According to r2SCAN+rVV10, In₃P₂SCl (#31) has a mean electron mass of 0.19 m_e.

At the r2SCAN+rVV10 level, La₇Ge₂As₅ (#65) shows a net moment of 0.0 μB/atom.

According to r2SCAN, Tl₃TaSe₄ (#217) (temperature: 600, doping: 21) has a conductivity mass with 10²¹ electrons per cm³ at 600 K of 1.36 mₑ, a complexity factor with 10²¹ electrons per cm³ at 600 K of 2.3, a peak power factor with electrons at 600 K for 10 fs along the best axis of 31.7 μW/(cm K²), a conductivity mass with 10²¹ holes per cm³ at 600 K of 1.30 mₑ, a complexity factor with 10²¹ holes per cm³ at 600 K of 3.7 and a peak power factor with holes at 600 K for 10 fs along the best axis of 51.3 μW/(cm K²).

According to PBEsol, Reuss's bound at 300 K, ErTaO4 (I41/amd) has a Reuss bulk modulus at 300 K by PBEsol of 141 GPa.

At the r2SCAN level, ordered Cs₀.₅Rb₀.₅PbBr₃ (#6) shows a computed band gap of 2.3 eV.

At the r2SCAN level, MnOsAs (#189) shows a density of 11.83 g/cm³, an energy above competing phases of 207 meV/atom, a cohesive energy of 4.83 eV/atom and a states at Fermi level of 0.29 per eV per atom.

According to a model fitted to full electron-phonon transport (PBEsol, on bands fitted to HSE06's, with spin-orbit coupling), RbBiS₂ (#166) has a best power factor with holes, as a mean over directions, by a model fitted to full matrix elements of 14 μW/(cm K²).

According to r2SCAN+rVV10, RbPtBr₃ (#12) has an energy of formation of -0.9 eV/atom.

At the r2SCAN+rVV10 level, ordered K₁.₅Na₀.₅AuAs (#11) (remark: without LO-TO splitting) shows a top optical phonon of 219 cm-1.

At the r2SCAN level, Li₈Ca₃MgF₁₆ (#139) shows a density of 2.93 g/cm³, an energy above competing phases of 30 meV/atom and a cohesive energy of 4.79 eV/atom.

According to r2SCAN, Zn₄B₆O₁₃ (#217) has a mean electron mass of 0.66 m_e.

At the Boltzmann equation in r2SCAN level, CsTa(BO3)2 (R-3m) (temperature: 300) shows a mean lattice thermal conductivity at 300 K by the Boltzmann equation in r2SCAN of 1.75 W/(m K).

According to r2SCAN+rVV10, RbSnI₃ (#161) has a net moment of 0.0 μB/atom.

At the r2SCAN level, cubic YOF (F-43m) shows an electronic permittivity by r2SCAN of 3.33.

According to HSE06, NaTl₂GaF₆ (#225) has a computed band gap of 5.6 eV.

At the r2SCAN level, Mo₃Ru₂Rh₄B₆ (#1) shows a net moment of 0.0 μB/atom.

At the r2SCAN+rVV10 level, Zn2Br7Cl (C2/c) shows a density of 3.88 g/cm³, an energy above competing phases of 32 meV/atom and a cohesive energy of 2.12 eV/atom.

At the r2SCAN level, NaLiS2 (P63/mmc) (remark: without LO-TO splitting) shows a top optical phonon of 487 cm-1.

According to r2SCAN, CsSbAsF₇ (#1) has a volume of 20 Å³/atom.

Measurements on Zn2SiO4 (willemite, R-3) find a static permittivity of 6.5 (ceramic, microwave frequency, up to 97% dense, sintered at 1340 C). According to r2SCAN, Zn₂SiO₄ phase II has a static permittivity of 9.

According to HSE06, Na₃Ge₂Cl₇ (#1) has a computed band gap of 4.6 eV.

At the r2SCAN level, CsV₂SbO₈ (#14) shows an energy of formation of -2.3 eV/atom.

At the a learned potential, Reuss's bound at 300 K, on a structure that the potential relaxed and DFT didn't level, DyMg5CuAg3 (R3m) shows a Reuss bulk modulus at 300 K by a learned potential of 54.7 GPa.

At the HSE06+D3 level, AgHgNO3 (P21/m) shows a net moment of 0.0 μB/atom.